Within PBEsol on HSE06 geometries, Nb_Si in α-quartz SiO2 (charge 0, spin 1/2, about C2 symmetry, nucleus: Nb with 4 O at 1.89 to 1.90 Å, part of the defect and with the most spin) (remark: transition-metal guests' couplings missed their lab check; much of the isotropic part may be the PAW potential's error; the PAW potential put a test molecule's isotropic part far off; the orbital term is left out, and may be large) is found to have an isotropic ⁹³Nb hyperfine coupling a of 395 MHz.